Calculated properties

HfNbMn4 (space group R3m) by r²SCAN → rigidity modulus 95 GPa, Young's modulus of elasticity 202 GPa
trigonal silver fulminate (AgCNO) (space group R-3) by r2SCAN+rVV10 → ΔE_f 0.4 eV atom⁻¹
schafarzikite-type CoAs2O4 by r2SCAN+U → mass density 4.56 g/cm3, E_hull (compound itself excluded from the hull) -13 meV per atom
GeV2O7 (space group R-3c) by r²SCAN → computed smallest valence-to-conduction band separation at the same k-point 3.54 eV
cubic Ti2Co3CuGa2 (space group Pn-3m, No. 224) by r²SCAN → rigidity modulus 86 GPa, Young's modulus of elasticity 220 GPa
monoclinic Sr2ThSe4 (space group P2_1/c, No. 14) by r²SCAN → computed smallest valence-to-conduction band separation at the same k-point 2.29 eV
tetragonal GeSb2S7 (space group P-42_1m, No. 113) by r2SCAN+rVV10 → mass density 3.13 g/cm3, E_hull (compound itself excluded from the hull) 251 meV per atom, cohesive energy per atom 3.15 eV atom⁻¹
rhombohedral Er2Mn3Ru4B6 (space group R-3m, No. 166) by r²SCAN → ΔE_f -0.5 eV atom⁻¹